First-principles data

transition-state theory on rev-vdW-DF2//r2SCAN+rVV10 (no better than guessing on published processes) gives the initial uptake of MoCl5 after the inhibitor 2,2,6,6-tetramethyl-3,5-heptanedione (enol) (100 Pa; a full layer wherever it stays) on bare W(110) versus amorphous Si₃N₄ with 4.3 NH₂ and 4.3 NH per nm² (precursor partial pressure 10 Pa) (remark: this method missed its lab check on sticking probabilities; first steps on ideal surfaces, not a film's selectivity; one patch of a glass that a learned potential made; the slab has a lower form; this approach missed its lab check on selectivity; uptake on Si3N4 may be too high; uptake on W(110) may be too high) a decadic logarithm of the uptake rate ratio r(W(110))/r(Si₃N₄) at 250 °C of 0.0 and a decadic logarithm of the uptake rate ratio r(W(110))/r(Si₃N₄) at 400 °C of 0.5.